Computed values

With r²SCAN, we obtain for yttrium silver antimonide (YAgSb$_{2}$) [#129] a maximum phonon energy of 20 meV.

Calculations on strontium calcium phosphide (SrCa$_{4}$P$_{8}$) [#12] (at 600 kelvin) with r²SCAN yield a frequency below which phonons contribute 50% of κ$_{L}$ in 100 nm grains of 76 1/cm and a frequency below which phonons contribute 90% of κ$_{L}$ in 100 nm grains of 185 1/cm.

Calculations on GeSi$_{3}$ [#115] with r²SCAN yield a Ge RMS displacement per axis at 298 K of 0.078 Å and a Si RMS displacement per axis at 298 K of 0.078 Å.

Calculations on Eu2O3 [C2/m] with r²SCAN yield a r.m.s. amplitude of vibration of europium parallel to the a axis at 298 K of 0.084 Å, an rms vibrational amplitude of Eu in the b direction at 298 K of 0.069 Å, a u$_{rms}$,∥c(Eu, 298 K) of 0.080 Å, a r.m.s. amplitude of vibration of oxygen parallel to the a axis at 298 K of 0.113 Å, an rms vibrational amplitude of O in the b direction at 298 K of 0.089 Å and a u$_{rms}$,∥c(O, 298 K) of 0.101 Å.

With r²SCAN, we obtain for Ba$_{2}$(CN$_{2}$)F$_{2}$ [#164] a frequency ω of the strongest infrared-active mode of 2084 1/cm, a maximum IR mode intensity of 2285 km/mol, a total infrared absorption intensity of 3777 km/mol and a highest polar LO phonon frequency of 2149 1/cm.

Calculations on electrons in CaCu2O2 [I41/amd] with r2SCAN+SOC yield an absolute Seebeck coefficient S(T = 600 K) at doping level N = 1e+18 cm⁻³ of -416 uV/K, an absolute Seebeck coefficient S(T = 600 K) at doping level N = 1e+19 cm⁻³ of -226 uV/K and an absolute Seebeck coefficient S(T = 600 K) at doping level N = 1e+20 cm⁻³ of -82 uV/K.

Calculations on CsLi$_{2}$BS$_{3}$ [#62] with r²SCAN yield a vibrational free energy at 50 K of 53 meV/atom, a vibrational free energy at 100 K of 49 meV/atom, a vibrational free energy at 200 K of 31 meV/atom, a vibrational free energy at 298 K of 6 meV/atom, a vibrational free energy at 600 K of -111 meV/atom and a vibrational free energy at 1000 K of -322 meV/atom.

With r2SCAN+rVV10, we obtain for strontium magnesium antimonide (Sr$_{2}$Mg$_{2}$Sb$_{3}$) [#12] a Sr RMS displacement per axis at 298 K of 0.110 Å, a Mg RMS displacement per axis at 298 K of 0.112 Å and a Sb RMS displacement per axis at 298 K of 0.102 Å.

With r2SCAN+U+rVV10, we obtain for vanadyl hydroxide [#15] (at 600 kelvin) a lattice thermal conductivity of 8.5 W/m-K, a lattice thermal conductivity κ$_{l}$ in the absence of isotopic disorder of 8.5 W/m-K, a lattice thermal conductivity at a grain size of 100 nm of 6.8 W/m-K, a lattice thermal diffusivity of 2.3 mm²/s, a constant-volume volumetric heat capacity ρc_v of 3.72 MJ/(m³ K) and an anharmonic phonon linewidth as a percentage of phonon frequency (weighted by heat capacity) of 3.3.

With r2SCAN+rVV10, we obtain for barium strontium magnesium arsenide (BaSrMgAs$_{2}$) [#36] a r.m.s. amplitude of vibration of barium parallel to the a axis at 298 K of 0.104 Å, an rms vibrational amplitude of Ba in the b direction at 298 K of 0.103 Å, a u$_{rms}$,∥c(Ba, 298 K) of 0.132 Å, a r.m.s. amplitude of vibration of strontium parallel to the a axis at 298 K of 0.096 Å, an rms vibrational amplitude of Sr in the b direction at 298 K of 0.114 Å and a u$_{rms}$,∥c(Sr, 298 K) of 0.093 Å.

With r2SCAN+rVV10 and r2SCAN, we obtain for barium thulium indium selenide (Ba$_{2}$TmInSe$_{5}$) [#36] a frequency ω of the strongest infrared-active mode of 143 1/cm, a maximum IR mode intensity of 249 km/mol, a total infrared absorption intensity of 1771 km/mol and a highest polar LO phonon frequency of 252 1/cm.

With HSE06+SOC, we obtain for cadmium zinc oxide (CdZnO$_{2}$) [#31] a Seebeck coefficient S$_{a}$ of the undoped material at 900 K of -612 uV/K, an intrinsic b-axis thermopower at 900 K of -616 uV/K and a Seebeck coefficient S$_{c}$ of the undoped material at 900 K of -623 uV/K.